Computed values

Q: What does GGA-PBEsol give for AsAu2S4Sb [P1] (remark: doubtful: the cell and its end members may not have kept one structure)?
A: The energy of mixing from AuSbS2 and AuAsS2 in the P-1 structure is 4.531 meV/atom.